Computed values

When a free-standing (112) nanofilm (thickness 1.09 nm) of TaP (I41md, no. 109) (10 atomic layers thick, inequivalent surfaces, Ta termination on top) is calculated with RPBE on rescaled r2SCAN geometries (remark: functionals differ widely on its moments), the maximum atomic magnetic moment is 0.07 Bohr magnetons, the minimum atomic magnetic moment m_min (negative when opposite to the largest moment) is -0.01 Bohr magnetons and the summed site magnetic moments Σm_i per 20-atom cell is 0.12 Bohr magnetons. When a freestanding [110]-oriented nanowire, 0.97 nm in diameter, of Ir (Fm-3m, no. 225) (periodic cell containing 14 atoms) is calculated with PBEsol on rescaled r2SCAN geometries (remark: functionals differ widely on its moments), the maximum atomic magnetic moment is 0.15 Bohr magnetons, the minimum atomic magnetic moment m_min (negative when opposite to the largest moment) is 0.00 Bohr magnetons and the summed site magnetic moments Σm_i per 14-atom cell is 1.04 Bohr magnetons. When a freestanding [100]-oriented nanowire, 1.21 nm in diameter, of Rh (Fm-3m, no. 225) (periodic cell containing 32 atoms) is calculated with RPBE on rescaled r2SCAN geometries (remark: functionals differ widely on its moments), the maximum atomic magnetic moment is 0.00 Bohr magnetons. When a free-standing (001) nanofilm (thickness 0.32 nm) of RhSi (Pnma, no. 62) (4-atomic-layer slab, Si-terminated on both sides, unrelaxed spacing of 0.93 Å to the subsurface Rh layer) is calculated with PBEsol on rescaled r2SCAN geometries (remark: the relaxation wasn't fully converged; functionals differ widely on its moments), the maximum atomic magnetic moment is 0.00 Bohr magnetons. We ran PBEsol on rescaled r2SCAN geometries on a free-standing 2.36 nm thick (001) film of NbAs (I41md) (16 atomic layers, unlike faces with the top one Nb-terminated) and found that its maximum atomic magnetic moment is 0.77 Bohr magnetons, its minimum atomic magnetic moment m_min (negative when opposite to the largest moment) is -0.02 Bohr magnetons and its summed site magnetic moments Σm_i per 16-atom cell is 0.78 Bohr magnetons. We ran r2SCAN meta-GGA on a freestanding [110]-oriented nanowire, 1.53 nm in diameter, of IrAl (Pm-3m, no. 221) (58 atoms/cell, cell formula Al29Ir29) (remark: magnetic here, unlike the bulk, perhaps spuriously; functionals differ widely on its moments; its moments gain little, and may vanish with more k-points) and found that its maximum atomic magnetic moment is 0.40 Bohr magnetons, its minimum atomic magnetic moment m_min (negative when opposite to the largest moment) is -0.01 Bohr magnetons and its summed site magnetic moments Σm_i per 58-atom cell is 1.70 Bohr magnetons. When cleavage through a sheet of Al on Co sites in the (0001) plane of Co (P63/mmc) (4.78 Al per nm² or 1 per 4 primitive cells of the plane, neutral cell, cut between atomic planes 1.98 Å apart) is calculated with DFT (PBEsol), the largest site magnetic moment with the two halves pulled rigidly apart by 2.2 Å is 1.77 Bohr magnetons and the maximum local magnetic moment at large rigid separation is 1.77 Bohr magnetons. We ran DFT (PBEsol) on a free-standing 1.27 nm diameter [100] nanowire of CoAl (Pm-3m) (32 atoms per repeat, as Al16Co16) and found that its maximum atomic magnetic moment is 1.27 Bohr magnetons, its minimum atomic magnetic moment m_min (negative when opposite to the largest moment) is -0.11 Bohr magnetons and its summed site magnetic moments Σm_i per 32-atom cell is 5.08 Bohr magnetons.